## gas-phase proton-transfer reaction WOCl₄ + CH₃SH → WO(CH₃S)Cl₃ + HCl
PW6B95-D3(BJ)//ωB97X-D3(BJ) results
remark: the same calculation in ωB97M-V missed its lab check on activation energies
activation enthalpy at 298 K (from separated reactants, singlet path): 11.9 kJ/mol

## gas-phase ligand exchange CpIr(COD) + CH₃OH → Ir(CH₃O)(COD) + CpH, cod: 1,5-cyclooctadiene
PW6B95-D3(BJ)//ωB97X-D3(BJ) results
remark: the same calculation in ωB97M-V missed its lab check on activation energies; the saddle lies below the separated products
activation enthalpy at 298 K (from separated reactants, singlet path): 112.7 kJ/mol

## gas-phase reaction HfCp2Cl2 + SiH(OSiH3)3 → HfHCpCl2 + Si(OSiH3)3(cyclo[CHCHCHCHCH]), second reactant: a molecular model of a hydride; surface modeled: silica
PW6B95-D3(BJ)//ωB97X-D3(BJ) results
remark: not checked against measurements
activation enthalpy at 298 K (from separated reactants, singlet path): 156.0 kJ/mol

## gas-phase proton-transfer reaction W(CH₃O)F₅ + CH₃OH → W(CH₃O)₂F₄ + HF
PW6B95-D3(BJ)//ωB97X-D3(BJ) results
remark: the same calculation in ωB97M-V missed its lab check on activation energies
activation enthalpy at 298 K (from separated reactants, singlet path): 51.1 kJ/mol

## gas-phase abstraction Ir(cod)Cp + CH3 → Ir(cyclo[CH2CH2CHCHCH2CHCHCH])Cp + CH4, cod: 1,5-cyclooctadiene
r2SCAN-D4//ωB97X-D3(BJ) results
remark: the same calculation in ωB97M-V missed its lab check on activation energies
activation enthalpy at 298 K (from separated reactants, doublet path): 17.9 kJ/mol

## gas-phase abstraction Ti(N(CH3)2)2Cl2 + NH2 → Ti(CH3NCH2)(N(CH3)2)Cl2 + NH3
ωB97M-V//ωB97X-D3(BJ) results
remark: this method missed its lab check on activation energies
activation enthalpy at 298 K (from separated reactants, doublet path): 3.4 kJ/mol

## the gas-phase oxidative addition Rh(C2H4)2(acac) + HI → RhH(C2H4)2(acac)I, acac: acetylacetonate
ωB97M-V//ωB97X-D3(BJ) results
remark: this method missed its lab check on activation energies; part of the path wasn't followed, so the barrier may be higher
activation enthalpy at 298 K (from separated reactants, singlet path): 12.3 kJ/mol

## gas-phase abstraction Pt(CH3)2(cod) + O → Pt(CH2)(CH3)(cod) + OH, cod: 1,5-cyclooctadiene
ωB97M-V//ωB97X-D3(BJ) results
remark: this method missed its lab check on activation energies
activation enthalpy at 298 K (from separated reactants, triplet path): -5.2 kJ/mol

## the gas-phase protolysis Ga(CH3)2(NH2) + NH3 → Ga(CH3)(NH2)2 + CH4
PBE0-D3(BJ)//ωB97X-D3(BJ) results
remark: the same calculation in ωB97M-V missed its lab check on activation energies
activation enthalpy at 298 K (from separated reactants, singlet path): 79.7 kJ/mol

## gas-phase proton-transfer reaction SiF₄ + H₂O₂ → SiF₃OOH + HF
PBE0-D3(BJ)//ωB97X-D3(BJ) results
remark: the same calculation in ωB97M-V missed its lab check on activation energies
activation enthalpy at 298 K (from separated reactants, singlet path): 108.2 kJ/mol

## the gas-phase abstraction GaF3 + GeH3 → GaF2 + GeH3F
ωB97M-V//ωB97X-D3(BJ) results
remark: this method missed its lab check on activation energies
activation enthalpy at 298 K (from separated reactants, doublet path): -14.7 kJ/mol

## gas-phase oxidative addition Ru(cymene) + CH3OH → RuH(cymene)(CH3O), cymene: p-cymene
PW6B95-D3(BJ)//ωB97X-D3(BJ) (ωB97X-V for some structures) results
remark: the same calculation in ωB97M-V missed its lab check on activation energies
activation enthalpy at 298 K (from separated reactants, triplet path): 27.0 kJ/mol

## gas-phase proton-transfer reaction W(CH₃)₅Cl + HCl → W(CH₃)₄Cl₂ + CH₄
PBE0-D3(BJ)//ωB97X-D3(BJ) results
remark: the same calculation in ωB97M-V missed its lab check on activation energies
activation enthalpy at 298 K (from separated reactants, singlet path): 32.2 kJ/mol

## gas-phase addition Mo((CH3)3CN)2Cl2 + H2O → Mo((CH3)3CNH)((CH3)3CN)(OH)Cl2
PW6B95-D3(BJ)//ωB97X-D3(BJ) results
remark: not checked against measurements
activation enthalpy at 298 K (from separated reactants, singlet path): 47.3 kJ/mol

## gas-phase proton-transfer reaction NbF₅ + CH₃CH₂OH → Nb(CH₃CH₂O)F₄ + HF
r2SCAN-D4//ωB97X-D3(BJ) results
remark: the same calculation in ωB97M-V missed its lab check on activation energies; the saddle lies below the separated products
activation enthalpy at 298 K (from separated reactants, singlet path): -16.2 kJ/mol

## Sn(CH₃)₄ + CF₃ → Sn(CH₂)(CH₃)₃ + CHF₃ (abstraction, gas phase)
ωB97M-V//ωB97X-D3(BJ) results
remark: this method missed its lab check on activation energies
activation enthalpy at 298 K (from separated reactants, doublet path): 32.6 kJ/mol

## gas-phase proton-transfer reaction W(CH₃)₄(NH₂)₂ + NH₃ → W(CH₃)₃(NH₂)₃ + CH₄
r2SCAN-D4//ωB97X-D3(BJ) results
remark: the same calculation in ωB97M-V missed its lab check on activation energies
activation enthalpy at 298 K (from separated reactants, singlet path): 48.4 kJ/mol

## the gas-phase ligand exchange RuF5 + SiH(CH3)3 → RuHF4 + SiF(CH3)3
ωB97M-V//ωB97X-D3(BJ) results
remark: not checked against measurements
activation enthalpy at 298 K (from separated reactants, quartet path): -101.8 kJ/mol

## silyl-transfer reaction TaBr₅ + Si₂Cl₆ → Ta(SiCl₃)Br₄ + SiBrCl₃ in the gas phase
r2SCAN-D4//ωB97X-D3(BJ) results
remark: not checked against measurements
activation enthalpy at 298 K (from separated reactants, singlet path): 184.4 kJ/mol

## vapor-phase conversion of SiH₂I₂ and SiCl(CH₃)₃ into SiHClI₂ and SiH(CH₃)₃ by exchange of ligands
r2SCAN-D4//ωB97X-D3(BJ) results
remark: not checked against measurements
activation enthalpy at 298 K (from separated reactants, singlet path): 166.5 kJ/mol

## gas-phase proton-transfer reaction VCl₄ + H₂O₂ → V(OOH)Cl₃ + HCl
CCSD(T)//ωB97X-D3(BJ) results
remark: the same calculation in ωB97M-V missed its lab check on activation energies; its basis overbinds saddles with such heavy atoms, so the barrier is probably too low
activation enthalpy at 298 K (from separated reactants, doublet path): 20.6 kJ/mol

## gas-phase oxidative addition Ru(Me-amd)2(CO) + CH3OH → RuH(Me-amd)2(CH3O)(CO), Me-amd: N,N'-dimethylacetamidinate
r2SCAN-D4//ωB97X-D3(BJ) results
remark: the same calculation in ωB97M-V missed its lab check on activation energies; part of the path wasn't followed, so the barrier may be higher
activation enthalpy at 298 K (from separated reactants, singlet path): 35.1 kJ/mol

## gas-phase ligand exchange Mo((CH3)3CN)2(N(CH3)2)2 + SiH2Cl2 → Mo((CH3)3CN)2(N(CH3)2)Cl + SiH2ClN(CH3)2
PW6B95-D3(BJ)//ωB97X-D3(BJ) results
remark: not checked against measurements
activation enthalpy at 298 K (from separated reactants, singlet path): -14.3 kJ/mol

## the gas-phase silylation SiF4 + SiH2Cl2 → SiHCl2SiF3 + HF
ωB97M-V//ωB97X-D3(BJ) results
remark: not checked against measurements
activation enthalpy at 298 K (from separated reactants, singlet path): 303.8 kJ/mol

## gas-phase proton-transfer ligand exchange between Si(CH₃)₃(N(CH₃)₂) and CH₃CH₂OH forming Si(CH₃)₃(OCH₂CH₃) + HN(CH₃)₂
ωB97M-V//ωB97X-D3(BJ) results
remark: this method missed its lab check on activation energies
activation enthalpy at 298 K (from separated reactants, singlet path): 72.2 kJ/mol

## gas-phase reaction Hf(CH3O)(MeCp)2(CH3) + cyclo[OSiH2OSiH2] → Hf(OSiH2OSiH2(cyclo[C(CH3)CHCHCHCH]))(CH3O)(MeCp)(CH3), second reactant: a molecular model of a siloxane ring of two Si; surface modeled: silica
PBE0-D3(BJ)//ωB97X-D3(BJ) results
remark: not checked against measurements
activation enthalpy at 298 K (from separated reactants, singlet path): 57.9 kJ/mol

## vapor-phase conversion of Ga(CH₃)₃ and SiCl(CH₃)₃ into Ga(CH₃)₂Cl and Si(CH₃)₄ by exchange of ligands
ωB97M-V//ωB97X-D3(BJ) results
remark: not checked against measurements
activation enthalpy at 298 K (from separated reactants, singlet path): 123.6 kJ/mol

## the gas-phase oxidative addition Rh(acac)(cod) + SiH2Cl2 → Rh(SiH2Cl)(acac)(cod)Cl, acac: acetylacetonate, cod: 1,5-cyclooctadiene
PBE0-D3(BJ)//ωB97X-D3(BJ) results
remark: the same calculation in ωB97M-V missed its lab check on activation energies; a lower saddle may exist
activation enthalpy at 298 K (from separated reactants, singlet path): 60.2 kJ/mol

## vapor-phase conversion of Si(OCH₃)₄ and GeH₄ into SiH(OCH₃)₃ and GeH₃OCH₃ by exchange of ligands
ωB97M-V//ωB97X-D3(BJ) results
remark: not checked against measurements
activation enthalpy at 298 K (from separated reactants, singlet path): 154.7 kJ/mol

## gas-phase proton-transfer reaction SiH₂IOH + H₂O → SiH₂(OH)₂ + HI
r2SCAN-D4//ωB97X-D3(BJ) results
remark: the same calculation in ωB97M-V missed its lab check on activation energies
activation enthalpy at 298 K (from separated reactants, singlet path): 37.5 kJ/mol

## gas-phase ligand exchange MoCp(CO)2(NO) + Al(CH3)3 → Mo(CH3)(CO)2(NO) + Al(CH3)2Cp
PBE0-D3(BJ)//ωB97X-D3(BJ) (ωB97X-V for some structures) results
remark: not checked against measurements; the saddle lies below the separated products
activation enthalpy at 298 K (from separated reactants, singlet path): 177.1 kJ/mol

## the gas-phase silylation Mo(CH2CHCH2)4 + SiH4 → Mo(CH2CHCH2)3(SiH3) + CH3CHCH2
PW6B95-D3(BJ)//ωB97X-D3(BJ) results
remark: not checked against measurements; part of the path wasn't followed, so the barrier may be higher
activation enthalpy at 298 K (from separated reactants, singlet path): 101.3 kJ/mol